{"formula": "N_O in a-InGaZnO4 (cooling rate 3 K/ps)", "case": "where the host O had one 1.99 Å bond to Zn and two bonds to In of 2.03 and 2.05 Å", "xc": "HISS", "remark": "a learned potential made the glass; not checked against measurements, and a related check on crystals missed; one site in one model", "reaction energy of filling the O vacancy (negative if favourable) (from ½N2, charge 0 when empty and -1 when filled, Fermi level at the conduction band minimum) [eV]": 0.49, "reaction energy of filling the O vacancy (negative if favourable) (from ½N2, charge +2 when empty and -1 when filled, Fermi level at the conduction band minimum) [eV]": -0.98}